Calculated properties

Fr₂NaCeF₆ (francium sodium cerium fluoride) in #225
functional: r²SCAN+U
cell volume per atom: 20.1 Å3/atom

Sr₄Ag intermetallic in #87
functional: r2SCAN
cell volume per atom: 45.0 Å3/atom

Ag₃WBr₂Cl₆ in #12
functional: r²SCAN+U+rVV10
cell volume per atom: 24.7 Å3/atom

NiIr intermetallic in #12
functional: r2SCAN
cell volume per atom: 12.5 Å3/atom

RbAg₃TiSe₄ (rubidium silver titanium selenide) in #215
functional: r²SCAN+rVV10
cell volume per atom: 29.4 Å3/atom

CuMn₅S₈ (copper manganese sulfide) in #216
functional: r2SCAN
cell volume per atom: 18.0 Å3/atom

BaNi2Ge2 in Pnma
functional: r2SCAN
cell volume per atom: 20.5 Å3/atom

Ba₂CaTaO₆ (barium calcium tantalum oxide) in #12
functional: r2SCAN
cell volume per atom: 15.4 Å3/atom